cubic Sr₄MgRh₃O₁₂ in No. 229 | r2SCAN | formation energy per atom: -1.99 eV atom⁻¹
orthorhombic Y₁₁Ir₄Zn₉ in No. 65 | r2SCAN | formation energy per atom: -0.56 eV atom⁻¹
RbK3Sb2O5 in Cm | r2SCAN | formation energy per atom: -1.66 eV atom⁻¹
monoclinic NiV₂Se₄S₂ in No. 12 | r2SCAN+rVV10 | formation energy per atom: -0.68 eV atom⁻¹
K5PuO5 in C2/c | r2SCAN+U | formation energy per atom: -2.05 eV atom⁻¹
rhombohedral YScO₂ in No. 166 | r2SCAN | formation energy per atom: -3.16 eV atom⁻¹
rhombohedral PbPuF₆ in No. 166 | r2SCAN+U | formation energy per atom: -3.32 eV atom⁻¹
monoclinic Na₂Cu₃(SeO₃)₄·4H₂O in No. 14 | r2SCAN+U | formation energy per atom: -1.12 eV atom⁻¹
TaVMo2 in Pmma | r2SCAN | formation energy per atom: -0.14 eV atom⁻¹
triclinic LiI₇ in No. 2 | r2SCAN+rVV10 | formation energy per atom: -0.31 eV atom⁻¹
Sc6CS5 in C2/m | r2SCAN | formation energy per atom: -1.96 eV atom⁻¹
rhombohedral CaCu₃MnRu₃O₁₂ in No. 148 | r2SCAN+U | formation energy per atom: -1.47 eV atom⁻¹
monoclinic Pt₅Ge in No. 12 | r2SCAN | formation energy per atom: -0.13 eV atom⁻¹
monoclinic Cs₂Na₃Br₅ in No. 12 | r2SCAN+rVV10 | formation energy per atom: -1.87 eV atom⁻¹
trigonal TlScGeCl₆ in No. 149 | r2SCAN+rVV10 | formation energy per atom: -1.69 eV atom⁻¹
orthorhombic Pd₆Cu₅Ge in No. 71 | r2SCAN | formation energy per atom: -0.25 eV atom⁻¹